| formula | system | method | remark | change in Griffith work of interfacial separation per solute atom (Rice-Wang, negative if embrittling), solute at the energetically preferred site on either fracture surface [eV] |
|---|---|---|---|---|
| Sc at the Σ17 (530)[001] symmetric tilt grain boundary in bcc Mo | one solute atom per 0.87 nm² | RPBE | only its sign in r2SCAN was checked against measurements | -1.11 |